First-principles data

Compound	Symmetry	Theory	mh* (harmonic average over directions) [m0]
ordered Mg0.25Cd0.5Hg0.25S	Cm	r2SCAN	0.503